Q: What does r2SCAN meta-GGA give for trigonal Ta3Si5C8 (P3m1, trigonal)?
A: The electronic density of states near the Fermi level (within about 0.4 eV) is 0.279 states/eV per atom.

Task: estimate the r2SCAN meta-GGA result for a neutral La vacancy (next to 3 Pt and 4 Zn) in La4Pt3Zn (Pmm2) (32-atom cell).
Answer: electronic density of states near the Fermi level (within about 0.4 eV) 0.776 states/eV per atom

Q: What does MS1 give for a neutral lithium interstitial in monoclinic W3NbSe6Te2 (Pm, monoclinic) (24-atom cell) (remark: doubtful: the cells may differ in a second way, such as a distortion that only some of them made, so their differences needn't come from the stated change)?
A: The electronic density of states near the Fermi level (within about 0.4 eV) is 0.207 states/eV per atom.

Q: What does optB86b-vdW give for Ge substituting for Sb in PdNiSb (F-43m) (1 in 8)?
A: The electronic density of states near the Fermi level (within about 0.4 eV) is 0.681 states/eV per atom.

Q: What does GGA-PBEsol give for cobalt on the palladium site (8-fold site) in rhombohedral Pd4Ti3 (R-3, rhombohedral) (1 in 16)?
A: The electronic density of states near the Fermi level (within about 0.4 eV) is 1.077 states/eV per atom.

Task: estimate the GGA-PBEsol result for a neutral Rh vacancy in RhCo2Ni (P4mm) (32-atom cell).
Answer: electronic density of states near the Fermi level (within about 0.4 eV) 1.311 states/eV per atom, spin polarisation of the electronic states near the Fermi level -35.13 %, total spin magnetic moment of the cell 36.51 μ_B and max. atomic spin moment m_s 1.825 μ_B

Q: What does HSEsol give for a neutral vacancy on the carbon sublattice (site 1 of 2) in tetragonal Ge3C2 (I-4m2, tetragonal) (50-atom cell)?
A: The electronic density of states near the Fermi level (within about 0.4 eV) is 0.110 states/eV per atom.

Q: What does GGA-PBEsol give for Mn3SnN (Pm-3m)?
A: The electronic density of states near the Fermi level (within about 0.4 eV) is 0.933 states/eV per atom, the spin polarisation of the electronic states near the Fermi level is -20.91 % and the max. atomic spin moment m_s is 0.798 μ_B.
As measured, Mn3SnN (T1 tetragonal (c/a > 1)) has an ordered moment of 3.5 μB (for Mn, Mn(III) site, approximate, preliminary data, neutron diffraction).

Q: What does HSEsol give for Pd3Sb2 (Ibam)?
A: The electronic density of states near the Fermi level (within about 0.4 eV) is 0.315 states/eV per atom.

Task: estimate the HSE06 hybrid DFT result for monoclinic Sc4Y (C2/m, monoclinic).
Answer: electronic density of states near the Fermi level (within about 0.4 eV) 1.435 states/eV per atom

Q: What does r2SCAN+rVV10 give for a neutral boron interstitial in orthorhombic NiPt6Mg5 (Immm, orthorhombic) (36-atom cell)?
A: The electronic density of states near the Fermi level (within about 0.4 eV) is 0.376 states/eV per atom.

Task: estimate the r2SCAN meta-GGA result for phosphorus on the arsenic site (site 2 of 3) in tetragonal Cu3MnSr2As4 (P-4m2, tetragonal) (1 in 16) (remark: not the ground state).
Answer: electronic density of states near the Fermi level (within about 0.4 eV) 0.201 states/eV per atom, spin polarisation of the electronic states near the Fermi level 17.33 %, total spin magnetic moment of the cell 19.36 μ_B and max. atomic spin moment m_s 4.253 μ_B

Task: estimate the HSE06 hybrid DFT result for lithium on the gallium site in hexagonal Ga2Ti6As (P-62m, hexagonal) (25% Li).
Answer: electronic density of states near the Fermi level (within about 0.4 eV) 0.597 states/eV per atom

Task: estimate the HISS result for silver on the palladium site in tetragonal PdBe12 (I4/mmm, tetragonal) (1 in 4).
Answer: electronic density of states near the Fermi level (within about 0.4 eV) 0.142 states/eV per atom

Q: What does DFT-LDA give for silicon on the aluminum site in triclinic AlAg2TeSe4 (P1, triclinic) (1 in 4)?
A: The electronic density of states near the Fermi level (within about 0.4 eV) is 0.389 states/eV per atom.

Task: estimate the r2SCAN+SOC result for monoclinic Ge3Sb2SeTe5 (Cm, monoclinic) (remark: doubtful).
Answer: electronic density of states near the Fermi level (within about 0.4 eV) 0.219 states/eV per atom

Task: estimate the r2SCAN meta-GGA result for orthorhombic GaVMgO4 (Imma, orthorhombic) (remark: doubtful: the run may have ended in a false, metastable or unconverged electronic or spin state).
Answer: electronic density of states near the Fermi level (within about 0.4 eV) 0.269 states/eV per atom

Q: What does GGA-PBEsol give for tetragonal CoZr4P (P4/mcc, tetragonal)?
A: The electronic density of states near the Fermi level (within about 0.4 eV) is 0.983 states/eV per atom.

Task: estimate the vdW-DF-C09 result for cubic TlPd3H (Pm-3m, cubic).
Answer: electronic density of states near the Fermi level (within about 0.4 eV) 0.138 states/eV per atom

Task: estimate the GGA-PBEsol result for a neutral vacancy on the antimony sublattice in hexagonal Sc6Sb2P (P-62m, hexagonal) (27-atom cell) (remark: doubtful: the average over energy may be far from the value at the Fermi level itself, and can even change the other way).
Answer: electronic density of states near the Fermi level (within about 0.4 eV) 1.208 states/eV per atom

Q: What does rVV10 give for a neutral oxygen interstitial in monoclinic VTi3HfN5 (Cm, monoclinic) (30-atom cell)?
A: The electronic density of states near the Fermi level (within about 0.4 eV) is 0.410 states/eV per atom.

Task: estimate the rVV10 result for monoclinic VMo3S4Te4 (Pm, monoclinic).
Answer: electronic density of states near the Fermi level (within about 0.4 eV) 0.390 states/eV per atom

Q: What does r2SCAN-L give for a neutral vacancy on the zirconium sublattice (17-fold site) in hexagonal Pb3Zr5O (P63/mcm, hexagonal) (36-atom cell)?
A: The electronic density of states near the Fermi level (within about 0.4 eV) is 0.545 states/eV per atom.

Q: What does SG4 give for Cd substituting for Mg (site 1 of 5) in Mg15Y (P-6m2) (1 in 45)?
A: The electronic density of states near the Fermi level (within about 0.4 eV) is 0.477 states/eV per atom.